First-principles data

Q: What does hybrid DFT (HSE06) give for the N_C–N_C pair in 4H-CSi (remark: shallow levels aren't counted)?
A: The highest stable q is 2 e and the lowest stable charge state is 0 e.

Task: estimate the hybrid DFT (HSE06) result for a (010) slab of O₈PdS₂ (C2/m) (terminated by 2 O, with PdS₂O₄ beneath, from the bulk band edges).
Answer: IP 9.5 eV

Task: estimate the hybrid DFT (HSE06) result for a (010) slab of weberite CrF₇Na₂Ni (terminated by NiF (out of NaNiF), with 2 F beneath, from the bulk band edges).
Answer: electron affinity (EA) 1.4 eV

Task: estimate the r²SCAN+rVV10 result for a (101) slab of AsLaTe (Pnma) (LaTe-terminated, with Te beneath).
Answer: outward relaxation of surface La atoms relative to the slab center -0.28 Å and outward relaxation of surface Te atoms relative to the slab center 0.10 Å

Task: estimate the hybrid DFT (HSE06) result for the Si_Ga–Te_As pair in zinc-blende AsGa (F-43m).
Answer: E_b for Si_Ga⁺ + Te_As⁺ ⇌ (Si_Ga-Te_As)²⁺ (positive if bound) -0.49 eV and E_b for Si_Ga⁺ + Te_As⁺ + 2 e⁻ ⇌ (Si_Ga-Te_As)⁰ (positive if bound) -0.04 eV

Q: What does hybrid DFT (HSE06) give for diffusion of interstitial vanadium in rutile GeO₂ (triply positive, unpaired electrons: 2)?
A: The [0 0 1] migration barrier is 0.80 eV.

Task: estimate the r²SCAN+rVV10 with HSE06 band edges result for Al on Ge's site in Cs2GeCl6 (Fm-3m).
Answer: acceptor ionization energy (0/-) 2.02 eV and trap depth E_c − E_t (0/-) 1.44 eV

Task: estimate the hybrid DFT (HSE06) result for a (100) slab of NiO₈S₂Sn (C2/m) (terminated by half a layer of O, with O beneath, from the bulk band edges).
Answer: electron affinity (EA) 3.6 eV

Task: estimate the DFT (r2SCAN) result for a (01-12) slab of Ni₂ScSn₂Ti (R3m) (ScTi-terminated, with 2 Ni beneath).
Answer: workfunction 3.2 eV

Task: estimate the DFT (r2SCAN) result for the (031) surface of NiSi2P3 (Imm2) (ending in NiSi2 over 2 P).
Answer: workfunction 5.3 eV

Task: estimate the r²SCAN+rVV10 with HSE06 band edges result for the V_S defect in S₃SeZr₂ (C2/m) (Wyckoff 4i, at 0.37 0 0.05 in direct coordinates) (remark: further charges may be stable).
Answer: trap level E_t − E_v (2+/+) 1.29 eV, trap depth E_c − E_t (2+/+) 0.05 eV, trap level E_t − E_v (+/0) 1.33 eV and donor ionization energy (+/0) 0.01 eV

Task: estimate the DFT (r2SCAN) result for a (001) slab of Al₆Co₅Mn (Cmmm) (terminated by 3 Al, with 3 Co beneath and, on the other side, MnCo₂-terminated, with 3 Al beneath).
Answer: mean surface excess energy per unit area 2.26 J m-2 and half the trace of the mean surface stress tensor (tensile positive) 1.6 N/m

Q: What does DFT (r2SCAN) give for a (100) slab of Au₅Mn₂ (C2/m) (Au-terminated, with Au and Mn beneath)?
A: The surface energy per unit area is 1.3 J m-2.

Task: estimate the DFT (r2SCAN) result for a random alloy of Gd₀.₅Y₁.₅Ti₂O₇ (Fd-3m).
Answer: mixing enthalpy 0.1 meV/atom, symmetric Margules parameter W 0.002 eV per shared site, net magnetic spin moment μ_spin 0.00 μB per atom, density 5.39 g/cm³ and relative volume deviation from Vegard's law 0.0 %

Task: estimate the DFT (r2SCAN) result for a (001) slab of CaGeMn (P4/nmm) (Ca-terminated, with Ge beneath).
Answer: mean in-plane tensile surface stress 1.0 N/m

Q: What does r²SCAN+rVV10 with HSE06 band edges give for the V_Mg defect in Mg₂SeTe (Cm) (crystallographic site 2a located at 0.23, 0, 0.74)?
A: The ZPL of the conduction-band-to-defect transition (initial charge state -1) is 1.26 eV, the reorganisation energy λ for electron capture by a centre of charge -1 is 0.39 eV, the average vibrational quantum for electron capture by a centre of charge -1 is 27 meV, the Huang–Rhys factor (lower bound) for electron capture in the -1 charge state is 14.2, the configuration-coordinate crossing-point barrier for electron capture by the -1 charge state is 0.49 eV and the emission peak energy for radiative electron capture in charge state -1 is 0.87 eV.

Task: estimate the hybrid DFT (HSE06) result for a (110) slab of Cu₂Se₂SiTe₂Zn (C2) (terminated by half a layer of Zn, with Te beneath, from the bulk band edges).
Answer: electron affinity (EA) 3.5 eV

Task: estimate the r²SCAN+rVV10 result for a (110) slab of Ca₂FSb (Cmce) (F-terminated, with Ca beneath, from the bulk band edges).
Answer: IP 3.2 eV

Task: estimate the DFT (r2SCAN) result for a (001) slab of Hg₂Sr (Imma) (Sr-terminated, with 2 Hg beneath).
Answer: workfunction 2.7 eV

Q: What does hybrid DFT (HSE06) give for the (11-20) surface of Tl6TeO6 (R-3) (ending in Tl over O, from the bulk band edges)?
A: The electron affinity (EA) is 2.5 eV.

Task: estimate the DFT (r2SCAN) result for a (021) slab of CaNi₂O₅ (Pmmn) (terminated by 2 O, with O beneath, from the bulk band edges).
Answer: IP 5.6 eV

Task: estimate the DFT (r2SCAN) result for the Ba_Hf–Ca_Hf pair in m-HfO₂ (remark: the host may rearrange around Ba_Hf–Ca_Hf(0)).
Answer: metastable acceptor ionization energy (0/-) 0.96 eV

Task: estimate the DFT (r2SCAN) result for a (0001) slab of Al₅Ba₅Sn (P-6m2) (terminated by half a layer of Ba, with BaSn beneath).
Answer: workfunction 2.1 eV

Q: What does DFT (r2SCAN) give for the (10-10) surface of Mo15S19 (P63/m) (ending in S (out of MoS) over 2 S, 2 Mo (out of 3 Mo), Mo (out of 3 Mo), 2 S, Mo (out of MoS) and 2 S)?
A: The surface energy per unit area is 0.4 J m-2.

Q: What does DFT (r2SCAN) give for a (111) slab of HoPd₂Sn (Fm-3m) (terminated by half a layer of Ho, with Pd beneath)?
A: The mean in-plane tensile surface stress is 2.4 N/m.

Task: estimate the r²SCAN+rVV10 with HSE06 band edges result for the F_S defect in PSScSe₃ (P-1).
Answer: acceptor ionization energy (0/-) 1.04 eV and trap depth E_c − E_t (0/-) 0.96 eV

Q: What does hybrid DFT (HSE06) give for a (105) slab of Ca₄MgS₅ (Immm) (Ca₄MgS₅-terminated, with Ca₄MgS₅ beneath, from the bulk band edges)?
A: The IP is 5.4 eV.

Q: What does r²SCAN with HSE06 band edges give for the V_Bi defect in Bi₂O₉Sr₄ (P2₁/c) (at (0.5, 0, 0) on the 2b Wyckoff position) (remark: further charges may be stable)?
A: The trap level E_t − E_v (3+/2+) is 1.15 eV, the trap depth E_c − E_t (3+/2+) is 1.21 eV, the trap level E_t − E_v (2+/0) is 1.23 eV, the trap depth E_c − E_t (2+/0) is 1.13 eV, the acceptor ionization energy (0/-) is 1.43 eV and the trap depth E_c − E_t (0/-) is 0.93 eV.

Q: What does r²SCAN+rVV10 give for a (210) slab of BeCd₃Se₄ (P-43m) (terminated by half a layer of Cd, with Se beneath)?
A: The theoretical band gap at the surface is 0.81 eV.

Q: What does DFT (r2SCAN) give for a (111) slab of AgCu₄Tb (F-43m) (terminated by 3 Cu, with Ag beneath and, on the other side, Tb-terminated, with Cu beneath)?
A: The mean surface excess energy per unit area is 1.51 J m-2 and the half the trace of the mean surface stress tensor (tensile positive) is 1.5 N/m.

Task: estimate the r²SCAN with HSE06 band edges result for the Sn_Si defect in O₉Si₃SnSr (P-6c2) (at the defect's most favorable μ limit).
Answer: formation energy at the VBM for charge state 0 2.17 eV, formation energy at the VBM for charge state -1 7.16 eV and formation energy at the VBM for charge state -2 12.15 eV

Q: What does r²SCAN with HSE06 band edges give for the Rb_Bi defect in Bi₂F₂O₉Rb₂Se₃ (Cm) (2a site at x = 0.71, y = 0, z = 0.18, growth conditions giving the lowest defect formation energy) (remark: further charges may be stable)?
A: The energy of defect formation with the Fermi level at the gap centre is -0.23 eV.